Calculated properties

Task: estimate the DFT-r2SCAN result for Fe$_3$NiPt$_2$ [C2/m].
Answer: formation enthalpy -0.20 eV atom⁻¹

Task: estimate the DFT-r2SCAN result for HfNb$_4$Sb$_4$ [I4/m].
Answer: DOS at E$_F$ with SOC 0.44 per eV per atom

Q: What does DFT-r2SCAN give for CaIr$_4$P$_3$ [P4/mmm]?
A: The volume is 15.2 Å³ per atom.

Task: estimate the r²SCAN+rVV10 result for Co$_3$PtSe$_8$ [C2/m].
Answer: net magnetic moment μ 0.00 μB/atom